## ZnSnO2 [R3m]
r2SCAN meta-GGA results
remark: doubtful: it includes the strain energy of another functional's geometry
E_form: -1.21 eV atom⁻¹

## GaBNP [P3m1]
DFT-LDA results
remark: doubtful: it includes the strain energy of another functional's geometry
E_form: -0.47 eV atom⁻¹

## Cd2SSe [P4/nmm]
rVV10 results
E_form: -0.56 eV atom⁻¹

## Ru3Sb [Pm-3m]
DFT (PBE) results
E_form: 0.30 eV atom⁻¹

## SnSi3C2Ge2 [Pmm2]
MACE-MPA-0 (machine-learned potential) results
remark: doubtful: it relaxed to a cell whose proportions differ from the given one's by over 8%
E_form: 0.23 eV atom⁻¹

## PbTaS2 [P6_3/mmc]
AM05 results
E_form: -0.92 eV atom⁻¹

## CrB-type RhTh
DFT (PBEsol) results
E_form: -0.90 eV atom⁻¹
observed: formation enthalpy -232.6 kJ/mol (orthorhombic, 298 K)

## Re2W3S5Se5 [Cm]
PBE+D3(BJ) results
E_form: -0.57 eV atom⁻¹

## LuScZr2O7 [Imma]
MACE-MPA-0 (machine-learned potential) results
E_form: -3.46 eV atom⁻¹

## NiCo2Fe [Pmm2]
DFT (PBEsol) results
E_form: 0.02 eV atom⁻¹

## Ni2CoCu [F-43m]
PET-OMat-S (machine-learned potential) results
E_form: 0.14 eV atom⁻¹

## InAl5N6 [P31m]
r2SCAN meta-GGA results
E_form: -1.36 eV atom⁻¹

## ZnHg2MgS4 [Pmm2]
MACE-MPA-0 (machine-learned potential) results
E_form: -0.61 eV atom⁻¹

## VZrC2 [P4/mmm]
DFT (PBE) results
E_form: -0.50 eV atom⁻¹

## Zr4S3SeTe4 [P3m1]
r2SCAN meta-GGA results
remark: doubtful: it includes the strain energy of another functional's geometry
E_form: -1.39 eV atom⁻¹

## MoVTe4 [P-6m2]
PET-OMat-S (machine-learned potential) results
remark: doubtful: it includes the strain energy of another functional's geometry
E_form: -0.29 eV atom⁻¹

## TaNb3N4 [P-6m2]
DFT-LDA results
E_form: -1.76 eV atom⁻¹

## ilmenite TiMgO3
rev-vdW-DF2 results
remark: doubtful: it includes the strain energy of another functional's geometry
E_form: -3.19 eV atom⁻¹
observed: formation enthalpy -1572.8 kJ/mol (geikelite, 298.15 K)

## SnPbNSb [P3m1]
DFT (PBEsol) results
E_form: 0.18 eV atom⁻¹

## IrRhCo2 [P3m1]
SevenNet-l3i5 (machine-learned potential) results
E_form: 0.00 eV atom⁻¹

## GaCuO2 [R3m]
DFT-LDA results
E_form: -1.32 eV atom⁻¹

## Zn5S4Se [Imm2]
TPSS results
remark: doubtful: it includes the strain energy of another functional's geometry
E_form: -0.75 eV atom⁻¹

## B2 TiAl [Pm-3m]
MACE-MPA-0 (machine-learned potential) results
E_form: -0.27 eV atom⁻¹
observed: TiAl (δ): formation enthalpy -73.9 kJ/mol

## Ni5Cr2Li5O12 [C2]
PBE+U results
E_form: -1.77 eV atom⁻¹

## InTlMg10 [C2]
r2SCAN meta-GGA results
E_form: -0.04 eV atom⁻¹

## Li4Ga4SSe7 [P3m1]
r2SCAN+D3(BJ) results
E_form: -0.63 eV atom⁻¹

## Zr3Mn3Bi2 [R32], spins ferromagnetic
AM05 results
remark: doubtful: it includes the strain energy of another functional's geometry
E_form: 0.13 eV atom⁻¹

## Cd4Hg2S5Te [P3m1]
r2SCAN meta-GGA results
remark: doubtful: it includes the strain energy of another functional's geometry
E_form: -0.55 eV atom⁻¹

## 4H-SiC, started as P63mc (form 2)
PET-OMat-S (machine-learned potential) results
E_form: -0.26 eV atom⁻¹
observed: formation enthalpy -66.6 kJ/mol (4H)

## MnZnS2 [R3m]
DFT (PBEsol) results
remark: not the ground state
E_form: -0.60 eV atom⁻¹

## Mo6BC3 [Amm2]
DFT-LDA results
E_form: 0.06 eV atom⁻¹

## Sn2STe [C2/m]
DFT (PBEsol) results
E_form: -0.34 eV atom⁻¹